According to hybrid DFT (HSE06), HgMg3S4 (space group R3m) (remark: doubtful: it includes the strain energy of another functional's geometry) has an energy of formation of -1.21 eV per atom.
At the vdW-DF3-opt2 level, La2GeCl2 (space group R-3m) shows an energy of formation of -1.83 eV per atom.
According to optB88-vdW, V5Se2 (space group I4/mmm) (remark: doubtful: it includes the strain energy of another functional's geometry) has an energy of formation of -0.36 eV per atom.
At the r²SCAN+D3(BJ) level, MoWSn2S8 (space group P3m1) shows an energy of formation of -0.53 eV per atom.
At the hybrid DFT (HSE06) level, TiCa2O3F2 (space group P4/nmm) shows an energy of formation of -3.53 eV per atom.
At the hybrid DFT (HSE06) level, RhYC (space group P42/mmc) shows an energy of formation of -0.58 eV per atom.
At the DFT-LDA level, MoW2Se4Te2 (space group P-6m2) (remark: doubtful: it includes the strain energy of another functional's geometry) shows an energy of formation of -0.46 eV per atom.
According to OFR2, LuFeGa5 (space group P4/mmm) (remark: doubtful: it includes the strain energy of another functional's geometry) has an energy of formation of -0.38 eV per atom.
At the SCAN level, WNa2Br6 (space group Fm-3m) (remark: doubtful: it includes the strain energy of another functional's geometry) shows an energy of formation of -1.00 eV per atom.
At the DFT (r2SCAN) level, Cu3TiHf (space group P4mm) (remark: doubtful: it includes the strain energy of another functional's geometry) shows an energy of formation of -0.13 eV per atom.
According to rSCAN, PdTe2Br6 (space group P-1) (remark: doubtful: it includes the strain energy of another functional's geometry) has an energy of formation of -0.52 eV per atom.
At the DFT (PBEsol) level, cubic perovskite NbSrO3 (space group Pm-3m) shows an energy of formation of -2.93 eV per atom.